| Formula | Space group | Case | Functional | Remark | Result |
|---|---|---|---|---|---|
| tetragonal CoCu<sub>5</sub> | P4/mmm | - | PBEsol+SOC | - | density of states within about 0.2 eV of the Fermi level 0.597 states/eV per atom; largest spin moment on one atom 1.620 μB; largest orbital moment on one atom, in size 0.097 μB |
| orthorhombic GaAl<sub>3</sub>As<sub>3</sub>P | Pmm2 | - | r²SCAN | - | density 3.793 g/cm³; mean distance to the nearest neighbour 2.429 Å; lattice constant a 3.981 Å; lattice constant b 3.981 Å; lattice constant c 11.23 Å; mean distance from the P site to its 4 nearest neighbours 2.397 Å |
| stannite Cu<sub>2</sub>CdSiTe<sub>4</sub> | - | - | r²SCAN | - | bulk modulus 61 GPa |
| cubic Mg<sub>6</sub>TiO<sub>8</sub> | Fm-3m | uniaxial [001] strain of +0.75% | GGA-PBEsol | without LO-TO splitting | highest zone-center phonon frequency 649 cm⁻¹ |
| tetragonal RbIn<sub>4</sub>I<sub>5</sub> | I4/m | biaxially strained by +0.75% in the (001) plane | mTASK | - | calculated band gap 3.60 eV |
| Ir4PdPt3 | I4/mmm | on the lattice of Co4PdPt3 | HSEsol | doubtful: it relaxed to a cell whose proportions differ from the given one's by over 8% | density of states within about 0.2 eV of the Fermi level 0.721 states/eV per atom |
| cubic VCo<sub>3</sub>Te<sub>4</sub> | P-43m | - | r²SCAN | - | lowest optical phonon at the zone centre (negative if imaginary) 69.91 cm⁻¹ |
| rhombohedral Pb<sub>3</sub>Bi<sub>2</sub>Te<sub>6</sub> | R-3m | - | GFN1-xTB (tight binding) | - | elastic constant C44 35.65 GPa; Poisson's ratio (Hill average) 0.367 |
| hexagonal LaAu<sub>2</sub>Zn<sub>3</sub> | P6/mmm | fixed LaRh<sub>2</sub>Zn<sub>3</sub> cell | GGA-PBEsol | - | resistivity at 300 K 24.1 μΩ cm |
| orthorhombic NbCoMo<sub>4</sub> | Cmmm | fixed NbWMo<sub>4</sub> cell | SevenNet-l3i5 (machine-learned potential) | - | lowest optical phonon at the zone centre (negative if imaginary) 96.10 cm⁻¹ |
| tetragonal Ta<sub>2</sub>Ge | I4/mcm | - | r²SCAN | - | density of states within about 0.2 eV of the Fermi level 0.559 states/eV per atom; Drude plasma energy (mean over directions) 3.724 eV; Drude plasma energy (in the basal plane) 3.336 eV; Drude plasma energy (along c) 4.398 eV; resistivity times mean free path, ρλ (mean over directions) 15.02 10⁻¹⁶ Ω m²; resistivity times mean free path, ρλ (in the basal plane) 18.87 10⁻¹⁶ Ω m² |
| tetragonal YLuPAsO<sub>8</sub> | I-4m2 | - | r2SCAN+D3(BJ) | - | calculated band gap 5.21 eV |